formula & case & method & remark & result \\
\hline
SiFI2* → SiI2* + F* on the Si/Ti-terminated C54-TiSi2(131) surface (lattice parameters a < b < c) & - & optB88-vdW//rev-vdW-DF2 & the same calculation in rev-vdW-DF2 missed its lab check; the barrier may be far too high, as the path may not begin at the reactant's lowest pose; further bonds break past the saddle & E$_{a}$ from the adsorbed reactant 0.48 eV \\
clean Ru(0001) & reaction Ru(PhEt)(Et-chd) → Ru(PhEt)* + Et-chd* (Ru(PhEt)(Et-chd) = (1-ethyl-1,4-cyclohexadiene)(ethylbenzene)ruthenium) at a full inhibitor layer of acetylacetone (enol) (bound by Hacac → C5H7O2* + ½ H2; 2.5 per nm²), less one molecule per cell,, 1.57 nm² of surface per supercell & rev-vdW-DF2//r2SCAN+rVV10 & not checked against measurements; from a constrained structure, not a true saddle; the inhibitors move aside, over an unknown barrier & transition-state energy relative to the separated reactants 1.73 eV; activation energy from the adsorbed state 2.75 eV; inhibitor-induced shift in transition-state energy (inhibited minus uninhibited surface, each at its best site) 3.39 eV \\
clean Si(111)-2×2 with adatoms & reaction H2O(g) → OH* + H* (dissociative adsorption; OH goes to the Si adatom and H to the Si rest atom) at an adatom and the nearest rest atom (bare Si and bare Si), simulation box cross-sectional area: 1.54 nm2 & HSE06-D3(BJ)//r2SCAN+rVV10 & r2SCAN+rVV10 missed its lab check on barriers & energy barrier relative to the adsorbed reactants 0.19 eV; transition-state energy relative to the separated reactants -0.19 eV; activation barrier for the reverse reaction 2.33 eV \\
the gas-phase reaction Zr(nPr)4 → Zr(nPr)3 + nPr & - & CCSD(T)//PBE0-D3(BJ) & not checked against measurements & DH_298 (bond dissociation enthalpy) 299.5 kJ/mol \\